Simulation summary

3C-SiC (space group F-43m), Cu on C's site / DFT (r2SCAN) (remark: this charge state isn't settled) / distance from the Cu atom to its nearest neighbour, Si (charge +1) 2.10 Å / displacement of the Cu atom from the lattice site (charge +1) 0.24 Å / distance from the Cu atom to its nearest neighbour, Si (charge 0) 2.11 Å / displacement of the Cu atom from the lattice site (charge 0) 0.01 Å